Computed values

TlAuI₆ in C2/m by HSE06 => volume 48 Å³/atom